First-principles data

| formula | case | method | remark | result |
|---|---|---|---|---|
| the gas-phase reaction Ir(cod)Cp → IrCp + cod | cod: 1,5-cyclooctadiene | r2SCAN-D4//PBE0-D3(BJ) | not checked against measurements | ΔrH(298 K) 494.7 kJ mol⁻¹ |
| zincite (ZnO) | hydrogen substituting for oxygen, μi = μi(pure element) for every species | r2SCAN with HSE06 band edges | not checked against measurements | E_form (EF at midgap) 2.96 eV; equilibrium charge state for a mid-gap Fermi level 1 e |